Calculations on Te substituting for Si in diamond cubic Si in Fd-3m (1 in 54) with DFT (r2SCAN) (remark: doubtful: the moment doesn't fit the electron count, so bands are partly filled on this k-mesh) yield a net spin moment of the cell of 1.313 μB and a largest spin moment on one atom of 0.045 μB.
With DFT (LDA), we obtain for substitutional phosphorus on the selenium site (site 3 of 4) in a sheet of VPtSe₄ (3.12% P) (remark: doubtful: the moment doesn't fit the electron count, so bands are partly filled on this k-mesh) a net spin moment of the cell of 6.685 μB and a largest spin moment on one atom of 1.158 μB.
With DFT (r2SCAN), we obtain for substitutional chlorine on the oxygen site in Sr₄IrO₆ in R3̄c, No. 167 (4.17% Cl) a net spin moment of the cell of 3 μB and a largest spin moment on one atom of 0.528 μB.
Calculations on a neutral Ti-on-Ge antisite in TiIrCoGe in I-4m2 (32-atom cell) with DFT (PBEsol) (remark: doubtful: the moment doesn't fit the electron count, so bands are partly filled on this k-mesh) yield a net spin moment of the cell of 0.836 μB and a largest spin moment on one atom of 0.238 μB.
With BEEF-vdW, we obtain for substitutional antimony on the selenium site (site 2 of 3) in InGa₃TeSe₃ in P3m1, No. 156 (1 in 12) (remark: doubtful: the moment doesn't fit the electron count, so bands are partly filled on this k-mesh) a net spin moment of the cell of 0.556 μB and a largest spin moment on one atom of 0.055 μB.
With hybrid DFT (HSE06), we obtain for substitutional arsenic on the tellurium site (site 6 of 6) in Cd₃HgZn₂Te₆ in P3m1, No. 156 (4.17% As) (remark: doubtful) a net spin moment of the cell of 0.000 μB and a largest spin moment on one atom of 0.000 μB.
With DFT (r2SCAN), we obtain for substitutional silver on the magnesium site (site 1 of 3) in Mg₃SeTe₂ in Cc, No. 9 (1 in 18) a net spin moment of the cell of 1 μB and a largest spin moment on one atom of 0.224 μB.
With DD-r²SCANH, we obtain for a neutral aluminum-on-phosphorus antisite (site 3 of 7) in In₄Ga₂AlP₇ in Cm, No. 8 (42-atom cell) (remark: doubtful) a net spin moment of the cell of 2 μB.
With DFT (r2SCAN), we obtain for Li substituting for In in corundum-type In2O3 in R-3c (25% Li) a net spin moment of the cell of 2 μB and a largest spin moment on one atom of 0.409 μB.
Calculations on a neutral sodium vacancy (site 1 of 5) in Na₄NiTeO₆ in P1̄, No. 2 (48-atom cell) with r²SCAN+rVV10 yield a net spin moment of the cell of 7 μB and a largest spin moment on one atom of 1.660 μB.
Calculations on substitutional iron on the silver site in AgNCO in R3̄, No. 148 (1 in 6) with DFT (PBEsol) (remark: doubtful: the cell isn't fully relaxed) yield a net spin moment of the cell of 3 μB and a largest spin moment on one atom of 2.560 μB.
With DFT (r2SCAN), we obtain for substitutional phosphorus on the oxygen site in melilite-type Sr₂MnGe₂OS₆ (1 in 4) (remark: not the ground state; doubtful) a net spin moment of the cell of 19 μB.
Calculations on Sb substituting for Si (site 1 of 3) in breyite (CaSiO3) in P-1 (1 in 6) with DFT (PBEsol) yield a net spin moment of the cell of 1 μB and a largest spin moment on one atom of 0.199 μB.
With DFT (LDA), we obtain for substitutional boron on the silicon site in orthorhombic MgSiN₂ in Pna2₁, No. 33 (1 in 8) (remark: doubtful: the moment doesn't fit the electron count, so bands are partly filled on this k-mesh) a net spin moment of the cell of 0.865 μB and a largest spin moment on one atom of 0.173 μB.
Calculations on substitutional ruthenium on the zinc site in chalcopyrite ZnSiP₂ in I4̄2d, No. 122 (6.25% Ru) with SCAN+rVV10 yield a net spin moment of the cell of 1.999 μB and a largest spin moment on one atom of 0.930 μB.
With DFT (LDA), we obtain for a neutral I vacancy in ZrVI6 in P-31m (24-atom cell) (remark: not the ground state; doubtful: the moment doesn't fit the electron count, so bands are partly filled on this k-mesh) a net spin moment of the cell of 7.73 μB and a largest spin moment on one atom of 2.455 μB.
With DFT (r2SCAN), we obtain for substitutional bismuth on the magnesium site in chalcopyrite MgGeP₂ (1 in 10) a net spin moment of the cell of 0.978 μB and a largest spin moment on one atom of 0.175 μB.
With DFT (r2SCAN), we obtain for substitutional zirconium on the indium site in tetragonal AgInS₂ (12.5% Zr) (remark: doubtful: the moment doesn't fit the electron count, so bands are partly filled on this k-mesh) a net spin moment of the cell of 0.778 μB and a largest spin moment on one atom of 0.343 μB.
Calculations on Zn substituting for Ag (site 2 of 2) in Ag3NbSe2Te2 in Cmm2 (1 in 12) with DFT (PBEsol) yield a net spin moment of the cell of 1 μB and a largest spin moment on one atom of 0.287 μB.
Calculations on As substituting for S (site 1 of 3) in HfSn2S6 in P-3m1 (1 in 24) with rev-vdW-DF2 (remark: doubtful: the moment doesn't fit the electron count, so bands are partly filled on this k-mesh) yield a net spin moment of the cell of 0.778 μB and a largest spin moment on one atom of 0.188 μB.
With PBE0, we obtain for a neutral arsenic vacancy (4-fold site) in Al₃B₃P₄As₂ in P3m1, No. 156 (48-atom cell) a net spin moment of the cell of 1 μB and a largest spin moment on one atom of 0.346 μB.
Calculations on substitutional molybdenum on the chromium site (4-fold site) in MgCr₅Se₈ in I4̄m2, No. 119 (1 in 10) with HSEsol yield a net spin moment of the cell of 32 μB and a largest spin moment on one atom of 3.888 μB.
With rev-vdW-DF2, we obtain for Fe substituting for W (site 2 of 2) in W2Mo2SSe7 in P3m1 (1 in 6) a net spin moment of the cell of 2 μB and a largest spin moment on one atom of 1.322 μB.
Calculations on substitutional manganese on the chromium site in NaCaCrH₆ in F4̄3m, No. 216 (1 in 4) with mBJ yield a net spin moment of the cell of 11 μB and a largest spin moment on one atom of 2.807 μB.